Computed values

Calculations on CTGS (TaGa₃Ca₃Si₂O₁₄) with revPBE (remark: of the electrons alone, at long wavelengths) yield a refractive index of 1.86 and a birefringence of 0.0749.
When MgCO3 (R-3c) is measured, the refractive index is 1.65 (magnesite, orientation-averaged, visible, relative to air) and the size of the birefringence is 0.2 (magnesite, at 589 nm). With r²SCAN0, we obtain for magnesite (MgCO₃) (remark: of the electrons alone, at long wavelengths) a refractive index of 1.60 and a birefringence of 0.161.
Calculations on defect stannite In₂HgTe₄ (r2SCAN+rVV10 optimized structure) with r²SCAN with spin-orbit coupling (remark: by independent particles and with the shift to HSE06's gap, at long wavelengths) yield a refractive index of 3.13 and a birefringence of 0.0243.
Experiment gives RbCl (Fm-3m) a refractive index of 1.472 (long-wavelength limit, n infinity). With revPBE, we obtain for rock-salt RbCl (space group Fm3̄m, No. 225) (remark: of the electrons alone, at long wavelengths) a refractive index of 1.47 and a birefringence of 0.000.